Calculated properties

formula; symmetry; method; remark; ΔE_f [eV atom⁻¹]
CaPb₂SnTe₄; P2/m; SCAN; doubtful: it includes the strain energy of another functional's geometry; -0.68